r2SCAN-L predicts that manganese substituting for germanium in spinel nickel orthogermanate (1/8 substitution) has a total spin moment ms of the cell of 33 μ_B and a largest on-site spin moment of 1.606 μ_B.
LDA+U predicts that antimony substituting for platinum in a sheet of MnPt3O8 (1/9 substitution) has a total spin moment ms of the cell of 10 μ_B and a largest on-site spin moment of 3.542 μ_B.
PBEsol gives molybdenum at a substitutional site (site 3 of 3) in open-framework elemental silicon (Si24) (1/36 substitution) a total spin moment ms of the cell of 2 μ_B and a largest on-site spin moment of 1.225 μ_B.
PBEsol gives germanium substituting for aluminum in D03-ordered triiron aluminide (1/8 substitution) (remark: doubtful) a total spin moment ms of the cell of 45.65 μ_B.
LDA gives a neutral In vacancy (site 6 of 7) in In7As3Sb4 [Cm] (42-atom cell) (remark: doubtful) a total spin moment ms of the cell of 0.000 μ_B and a largest on-site spin moment of 0.000 μ_B.
HSE06 predicts that arsenic substituting for selenium (site 2 of 4) in FeSb2Se4 [P-1, No. 2] (1/16 substitution) (remark: not the ground state) has a total spin moment ms of the cell of 11.02 μ_B and a largest on-site spin moment of 3.460 μ_B.
r²SCAN gives gallium substituting for vanadium in trirutile Ta2VO6 (1/4 substitution) (remark: not the ground state; doubtful: the moment doesn't fit the electron count, so bands are partly filled on this k-mesh) a total spin moment ms of the cell of 9.322 μ_B and a largest on-site spin moment of 2.187 μ_B.
r²SCAN predicts that cadmium substituting for aluminum (4-fold site) in brownmillerite-type C2A (1/8 substitution) (remark: doubtful: the moment doesn't fit the electron count, so bands are partly filled on this k-mesh) has a total spin moment ms of the cell of 0.778 μ_B and a largest on-site spin moment of 0.143 μ_B.
r²SCAN predicts that a neutral O vacancy (site 1 of 2) in TaO2F [Imma] (32-atom cell) (remark: doubtful: the moment doesn't fit the electron count, so bands are partly filled on this k-mesh) has a total spin moment ms of the cell of 1.113 μ_B and a largest on-site spin moment of 0.080 μ_B.
MGGAC gives a neutral manganese vacancy in MoMnF5 [C2/c, No. 15] (28-site supercell) a total spin moment ms of the cell of 5.005 μ_B and a largest on-site spin moment of 4.619 μ_B.
AM05 predicts that neutral hydrogen in an interstitial position in RbTlS [R3m, No. 160] (36-site supercell) (remark: doubtful: the moment doesn't fit the electron count, so bands are partly filled on this k-mesh) has a total spin moment ms of the cell of 0.788 μ_B and a largest on-site spin moment of 0.289 μ_B.
PBEsol predicts that palladium substituting for ruthenium in RuTlF6 [R-3, No. 148] (1/4 substitution) has a total spin moment ms of the cell of 8 μ_B and a largest on-site spin moment of 1.637 μ_B.
LDA gives sulfur substituting for tellurium (site 4 of 4) in Mo3VSe4Te4 [P3m1, No. 156] (25% S doping) (remark: doubtful: the moment doesn't fit the electron count, so bands are partly filled on this k-mesh) a total spin moment ms of the cell of 0.766 μ_B and a largest on-site spin moment of 0.667 μ_B.
r2SCAN+rVV10 predicts that a neutral palladium-on-iron antisite in Fe2Pd6Au [Fmmm, No. 69] (27-site supercell) (remark: doubtful) has a total spin moment ms of the cell of 23.14 μ_B.
r²SCAN gives Sn substituting for Mo in ZnMoO4 [P2/c] (1 in 4) a total spin moment ms of the cell of 2 μ_B and a largest on-site spin moment of 0.733 μ_B.
mBEEF predicts that a neutral nitrogen vacancy (site 1 of 4) in Mg2SnSiN4 [P2_1, No. 4] (32-site supercell) has a total spin moment ms of the cell of 1 μ_B and a largest on-site spin moment of 0.170 μ_B.
LDA gives a neutral sulfur-on-bromine antisite in a sheet of ZrSHBr (48-site supercell) a total spin moment ms of the cell of 0.968 μ_B and a largest on-site spin moment of 0.071 μ_B.
r²SCAN gives Pt substituting for Fe in MnZnFe4O8 [F-43m] (1 in 8) a total spin moment ms of the cell of 44 μ_B and a largest on-site spin moment of 4.239 μ_B.
MS-B86bl gives silicon substituting for nitrogen (6-fold site) in CaTiN2 [Pmmn, No. 59] (1/16 substitution) a total spin moment ms of the cell of 1 μ_B and a largest on-site spin moment of 0.203 μ_B.
OFR2 predicts that rhenium substituting for tungsten in wolframite-type magnesium wolframate (1/4 substitution) has a total spin moment ms of the cell of 1 μ_B.
r²SCAN gives titanium substituting for iron in epsilon-iron monosilicide [P2_13, No. 198] (1/16 substitution) a total spin moment ms of the cell of 10.04 μ_B and a largest on-site spin moment of 1.654 μ_B.
HSEsol gives Sn substituting for Ti (site 1 of 3) in Ti3CrCN3 [R3m] (8.33% Sn) a total spin moment ms of the cell of 9.017 μ_B and a largest on-site spin moment of 2.423 μ_B.
CAM-B3LYP predicts that a neutral zinc vacancy (site 1 of 2) in CdZn2O3 [P2_1, No. 4] (24-site supercell) has a total spin moment ms of the cell of 2 μ_B.
AM05 predicts that a neutral nitrogen-on-carbon antisite in Al4CN2O [I-42m, No. 121] (40-site supercell) (remark: doubtful) has a total spin moment ms of the cell of 0.397 μ_B and a largest on-site spin moment of 0.003 μ_B.